Calculated properties

| Crystal | System | Functional | Remark | Result |
|---|---|---|---|---|
| ZnO (P63mc) with Pb on 6.25% of the Zn sites (2.6×10²¹ cm⁻³) | periodic array of neutral dopants, at the undoped r2SCAN lattice, no spin-orbit coupling | TASK on r²SCAN geometries | not checked against measurements | computed centre of gravity of the impurity band in the band gap above the top of the valence band 0.51 eV; computed minimum energy E$_{min}$ of the impurity-derived gap states (vs. VBM) 0.02 eV; computed upper limit of the impurity-induced band of gap states above the valence band maximum (VBM) 0.68 eV; fractional occupation of the impurity band in the band gap 100 %; weight of the in-gap impurity states on the Pb site 22 %; degree of localisation of the in-gap impurity band on the atoms neighbouring Pb 56 % |
| heavily doped Si (Fd-3m) with S substituting for 1.56% of the host atoms (7.7×10²⁰ cm⁻³) | periodic neutral impurities, r2SCAN lattice of the undoped host, spin-orbit coupling neglected | LAK on r²SCAN geometries | not checked against measurements; its carriers are neither clearly free nor bound | computed centre of gravity of the impurity band in the band gap above the top of the valence band 1.08 eV; computed minimum energy E$_{min}$ of the impurity-derived gap states (vs. VBM) 0.68 eV; computed upper limit of the impurity-induced band of gap states above the valence band maximum (VBM) 1.25 eV; fractional occupation of the impurity band in the band gap 93 %; weight of the in-gap impurity states on the S site 15 %; degree of localisation of the in-gap impurity band on the atoms neighbouring S 38 % |
| As-substituted InGaZnO$_4$ (R3m, 11.1% of the Ga sublattice, 1.4×10²¹ cm⁻³) | crystal with separate Ga and Zn layers, neutral dopants in a periodic supercell, undoped r2SCAN lattice parameters, C$_s$ site symmetry, without SOC | TASK on r²SCAN geometries | not checked against measurements; another form is close in energy, and other methods may prefer it | computed centre of gravity of the impurity band in the band gap above the top of the valence band 1.37 eV; computed minimum energy E$_{min}$ of the impurity-derived gap states (vs. VBM) 1.10 eV; computed upper limit of the impurity-induced band of gap states above the valence band maximum (VBM) 1.44 eV; fractional occupation of the impurity band in the band gap 100 %; weight of the in-gap impurity states on the As site 25 %; degree of localisation of the in-gap impurity band on the atoms neighbouring As 57 % |
| InGaZnO4 (R3m) with Pb on 6.25% of the Zn sites (7.7×10²⁰ cm⁻³) | crystal with Ga and Zn in separate layers, periodic array of neutral dopants, at the undoped r2SCAN lattice, site symmetry m, no spin-orbit coupling | LAK on r²SCAN geometries | not checked against measurements | computed centre of gravity of the impurity band in the band gap above the top of the valence band 1.25 eV; computed minimum energy E$_{min}$ of the impurity-derived gap states (vs. VBM) 1.08 eV; computed upper limit of the impurity-induced band of gap states above the valence band maximum (VBM) 1.28 eV; fractional occupation of the impurity band in the band gap 100 %; weight of the in-gap impurity states on the Pb site 28 %; degree of localisation of the in-gap impurity band on the atoms neighbouring Pb 52 % |
| InGaZnO4 (R3m) with Sb on 4% of the Zn sites (4.9×10²⁰ cm⁻³) | crystal with Ga and Zn in separate layers, periodic array of neutral dopants, at the undoped r2SCAN lattice, site symmetry m, no spin-orbit coupling | TASK on r²SCAN geometries | not checked against measurements | computed centre of gravity of the impurity band in the band gap above the top of the valence band 1.35 eV; computed minimum energy E$_{min}$ of the impurity-derived gap states (vs. VBM) 1.28 eV; computed upper limit of the impurity-induced band of gap states above the valence band maximum (VBM) 1.37 eV; fractional occupation of the impurity band in the band gap 100 %; weight of the in-gap impurity states on the Sb site 30 %; degree of localisation of the in-gap impurity band on the atoms neighbouring Sb 51 % |
| In$_2$O$_3$:B (Ia-3, [B] = 9.5×10²⁰ cm⁻³, 3.12% of In sites) | periodic neutral impurity centers of point group 1, first coordination shell of 6 O, pristine r2SCAN lattice vectors, non-SOC calculation | r2SCAN | not checked against measurements; another form is close in energy, and other methods may prefer it | computed centre of gravity of the impurity band in the band gap above the top of the valence band 0.20 eV; computed minimum energy E$_{min}$ of the impurity-derived gap states (vs. VBM) 0.04 eV; computed upper limit of the impurity-induced band of gap states above the valence band maximum (VBM) 0.35 eV; fractional occupation of the impurity band in the band gap 100 %; weight of the in-gap impurity states on the B site 0.0 %; degree of localisation of the in-gap impurity band on the atoms neighbouring B 49 % |
| In$_2$O$_3$:B (Ia-3, 6.25% of In sites, [B] = 1.9×10²¹ cm⁻³) | periodic neutral impurity centers of point group 1, first coordination shell of 6 O, pristine r2SCAN lattice vectors, non-SOC calculation | TASK on r²SCAN geometries | not checked against measurements; another form is close in energy, and other methods may prefer it | computed centre of gravity of the impurity band in the band gap above the top of the valence band 0.20 eV; computed minimum energy E$_{min}$ of the impurity-derived gap states (vs. VBM) 0.04 eV; computed upper limit of the impurity-induced band of gap states above the valence band maximum (VBM) 0.33 eV; fractional occupation of the impurity band in the band gap 100 %; weight of the in-gap impurity states on the B site 0.0 %; degree of localisation of the in-gap impurity band on the atoms neighbouring B 60 % |
| 2H-phase MoTe$_2$ (P63/mmc) with 6.25% substitution of Sb for Te (dopant density 1.6×10²¹ cm⁻³) | bulk layered compound, periodic impurities in the neutral charge state, lattice vectors from r2SCAN+rVV10 before doping, SOC off | HSE06 on r²SCAN+rVV10 geometries | not checked against measurements; its carriers are neither clearly free nor bound; the valence band edge is ill-defined | computed centre of gravity of the impurity band in the band gap above the top of the valence band 0.10 eV; computed minimum energy E$_{min}$ of the impurity-derived gap states (vs. VBM) -0.03 eV; computed upper limit of the impurity-induced band of gap states above the valence band maximum (VBM) 0.41 eV; fractional occupation of the impurity band in the band gap 50 %; weight of the in-gap impurity states on the Sb site 16 %; degree of localisation of the in-gap impurity band on the atoms neighbouring Sb 31 % |
| Sn-substituted InP (F-43m, P-site dopant fraction 6.25%, dopant concentration 1.2×10²¹ cm⁻³) | regular array of uncharged dopant atoms, r2SCAN+rVV10-optimized cell of the undoped host, spin-orbit effects omitted | LAK on r²SCAN geometries | not checked against measurements; its carriers are neither clearly free nor bound; the valence band edge is ill-defined | computed centre of gravity of the impurity band in the band gap above the top of the valence band 0.18 eV; computed minimum energy E$_{min}$ of the impurity-derived gap states (vs. VBM) -0.09 eV; computed upper limit of the impurity-induced band of gap states above the valence band maximum (VBM) 0.48 eV; fractional occupation of the impurity band in the band gap 76 %; weight of the in-gap impurity states on the Sn site 27 %; degree of localisation of the in-gap impurity band on the atoms neighbouring Sn 22 % |
| MgZnO$_2$ (Pmc21) with 12.5% of the Mg sites occupied by Hf (2.6×10²¹ cm⁻³) | ordered alloy, periodic neutral dopants, undoped r2SCAN lattice, site symmetry m, no SOC | r2SCAN | not checked against measurements; the host is distorted throughout the cell | computed centre of gravity of the impurity band in the band gap above the top of the valence band 2.96 eV; computed minimum energy E$_{min}$ of the impurity-derived gap states (vs. VBM) 2.20 eV; computed upper limit of the impurity-induced band of gap states above the valence band maximum (VBM) 3.22 eV; fractional occupation of the impurity band in the band gap 100 %; weight of the in-gap impurity states on the Hf site 14 %; degree of localisation of the in-gap impurity band on the atoms neighbouring Hf 18 % |